Computed values

* 4H-SiC, vanadium incorporated on the Si sublattice paired with a missing Si atom, 4H polytype, charge -1, spin 1, on the hexagonal site of Si and the quasi-cubic site of Si, about Cs symmetry, nucleus: Si with 4 C at 1.83 to 1.90 Å, 3.7 Å from the atom with the most spin, mean of 2 alike: DD-PBE0 on HSE06 geometries (remark: the isotropic part lacks core polarization) isotropic ²⁹Si hyperfine coupling a 10.9 MHz, axial ²⁹Si hyperfine coupling b (A∥ = a + 2b) 0.07 MHz